r2SCAN run on cubic Si [No. 227], C_i at the 90° Shockley partial, Burgers vector 1/6⟨112⟩, line along ⟨110⟩, glide plane (111), core structure: glide set, with the single-period reconstruction, one defect per 15.4 Å of line finished: distance from C to its nearest atom (at the core, charge 0) = 1.82 Å, Löwdin charge of C (at the core, charge 0) = -0.78 e, Hirshfeld moment of C (at the core, charge 0) = 0.39 μB, distance of its best site from the core's centre (charge 0) = 0.6 Å, excess Voronoi volume of its best site in the clean core (charge 0) = -0.3 %
r²SCAN+rVV10 run on tetragonal (P42/nmc) HfO2 with Sc on 6.25% of the cation sites, compensating vacancies on 1.56% of the O sites and uncompensated vacancies on 3.12% of the O sites, stress-free, one quasi-random Hf30Sc2O61 cell (remark: the tetragonal cell is distorted, and is tetragonal only on average) finished: mean Born effective charge of Sc = 3.50 e, mean Born effective charge of Hf = 5.11 e, mean Born effective charge of O = -2.63 e
r²SCAN on r²SCAN+rVV10 geometries run on a free-standing (111) film of 5 cation layers cut from polar orthorhombic (Pca21) HfO2, polar axis c, at +1.5% biaxial strain, with 1 × (OH⁻ added on the positive face and H⁺ added on the negative face) per 46 Å² cell (remark: not checked against measurements; sensitive to the arrangement of H) finished: vacuum level at the polarization's positive face minus that at its negative face = 0.62 eV
PBEsol ΔSCF on r²SCAN+rVV10 geometries run on (0001)-oriented β-Si₃N₄ with surface concentrations of 6.0 × 10¹⁴ NH₂/cm² and 6.0 × 10¹⁴ NH/cm², surface N atom (bonded to 2 H and Si, and to Mg of the adsorbate; donating an H bond to N; 0.1 Å above the adsorbate-free surface's top heavy atom) beside intact adsorbed MgCp2, adsorbed at a surface density of 0.67 × 10¹⁴ per cm² (remark: its lab check passed, but had no case like this; partly dissociated, with a bond stretched by over 18%) finished: core-level N 1s binding energy (from the vacuum level of the adsorbate-free surface, calibrated to one measured line) = 402.43 eV, core-level N 1s binding-energy shift (relative to the substrate's own line) = 1.88 eV
HISS run on 4H-SiC, v_C-v_C pair, first defect on the hexagonal (h) and second on the cubic (k) C site, net magnetic moment 0 μB when the charge is +2 and 1 μB when it is +1 (remark: such barriers missed their lab check, and real ones can be far lower) finished: Marcus capture barrier (electron capture at charge +2) = 0.90 eV, classical capture barrier from the configuration-coordinate curves (hole capture at charge +1) = 0.59 eV, Marcus capture barrier (hole capture at charge +1) = 0.41 eV
LAK on r²SCAN geometries run on amorphous InGaZnO4 (cooled at 270 K/ps), O atom (bonded to 3 In; 3.17 Å from the defect) at an O vacancy holding two H (charge 0; as two H on metals; the missing O was bonded to 2 In, 1 Ga and 1 Zn; nearest metals Ga at 1.8 Å, In at 2.2 Å, In at 2.3 Å, Zn at 2.3 Å and In at 3.6 Å) (remark: such values missed their lab check; a learned potential made the glass) finished: quadrupole coupling C_Q of ¹⁷O = 4.24 MHz
PBE0-D3(BJ) on r²SCAN+rVV10 geometries run on FSG dielectric (SiOF) with [F] = 7 at.% (Si₃₆F₈O₆₈), reaction Si-F + NH3 → Si-NH2 + HF of one molecule with one Si-F bond, at one 1.58 Å Si–F bond selected for a low product energy, attacked Si coordinated by 1 F and 3 O, leaving F by 1 Si (remark: the same calculation in r2SCAN+rVV10 missed its lab check on reaction energies; the glass is a bond-switching model) finished: reaction energy (from the free gas and the empty glass, with the by-product removed to the gas, negative if favourable) = 0.59 eV
ωB97M-V/C-PCM//B3LYP-D4 run on Si–O bond-breaking reaction of water with SiF₃-OSiH₃ (a cluster mimicking SiO₂) promoted by H₂PO₄⁻(aq), associative alternative to the lowest reaction path identified, at 1 M etchant with 3 more explicit waters (remark: this method missed its lab check) finished: Gibbs energy barrier at 25 °C (largest rise from the reactants or any minimum reached first) = 56.8 kJ/mol
PBEsol run on wurtzite AlN doped with 33.3% Sc on the cation sites, fully relaxed, single Al₃₂Sc₁₆N₄₈ SQS, single domain finished: piezoelectric constant d33 = 29.8 pm/V, piezoelectric constant d31 = -10.6 pm/V, piezoelectric constant d15 = -2.5 pm/V, piezoelectric constant d33,f of a clamped film (along c) = 14.52 pm/V
HSE06 run on hydrogen interstitial near the heterointerface of an amorphous HfO₂ film on amorphous InGa₃Zn₂O₈, distance to interface 2 = 3.3 Å, in a-InGa₃Zn₂O₈, CN(O) = 1 at q = +1, CN(O) = 1 at q = -1 (remark: one site in one model; the H stays a proton, with its electrons on the stack's own atoms) finished: net spin moment (charge state -1) = 0.00 μB, length of the H atom's shortest bond, to O (charge state -1) = 0.972 Å, intrinsic atomic orbital (IAO) charge of the H atom (charge state -1) = 0.37 e
ωB97M-V//PBE0-D3(BJ) run on the gas-phase reaction Al(CH3O)(CH3)2 → Al(CH3O)(CH3) + CH3 (remark: not checked against measurements) finished: reaction enthalpy at 298 K = 356.5 kJ/mol
ωB97M-V//ωB97X-D3(BJ) run on fragmentation of an isolated Mo(C₄H₆)(CO)₄ molecule into Mo(C₄H₆)(CO)₃⁻ and CO upon electron attachment, ligand: butadiene (remark: not checked against measurements) finished: thermochemical threshold energy at 0 K = -0.33 eV
scalar-relativistic ωB97M-V run on neutral Ne atom interacting with a neutral Hf atom in vacuum, collision treated classically, repulsive wall only, lowest state found, as a function of relative translational energy (remark: not checked against measurements) finished: momentum-transfer cross section (at 100 eV) = 3.26 Å², momentum-transfer cross section (at 300 eV) = 1.93 Å², momentum-transfer cross section (at 1000 eV) = 1.02 Å², momentum-transfer cross section (at 3000 eV) = 0.504 Å²
PBEsol on r²SCAN geometries run on ZrC [Fm-3m], Cu migration by the vacancy mechanism, on C's site, paired with a vacancy of C, rich limits set by the pure elements or spontaneous vacancies, ignoring other compounds (remark: the same calculation in r2SCAN missed its lab check; diffusion in real samples may be far faster) finished: activation energy of diffusion with equilibrium vacancies (Zr-rich) = 2.82 eV, activation energy of diffusion with equilibrium vacancies (C-rich) = 3.78 eV
HSE06 on r²SCAN geometries run on amorphous indium zinc oxide with an atomic In:Zn ratio of 2:1, In atom (bonded to 6 O at 2.05 to 2.39 Å), sample 1, generated by quenching, no defect introduced (remark: such values missed their lab check, which had only other elements; a learned potential made the glass) finished: quadrupole coupling C_Q of ¹¹⁵In = -305 MHz
optB88-vdW//r²SCAN+rVV10 run on clean (110) facet of Mo, reaction Mo(MeCp)(CO)2(NO) → O* + C8H7MoNO2* (Mo(MeCp)(CO)2(NO) = dicarbonyl(methylcyclopentadienyl)(nitrosyl)molybdenum) at a full inhibitor layer of (dimethylamino)trimethylsilane (bound by SiMe3(NMe2) → SiC5H14N* + ½ H2; 2.0 per nm²), less one molecule per cell,, 1.54 nm² supercell (remark: not checked against measurements) finished: reaction energy (from the separated reactants to the adsorbed products) = -8.89 eV